Compound, Space group, System, Theory, Substitution energy [eV]
TiSnBa2O6, P4mm, "nitrogen substitutional on oxygen (next to 2 Sn), substitution level 1/24", SevenNet-l3i5 (machine-learned potential), 4.89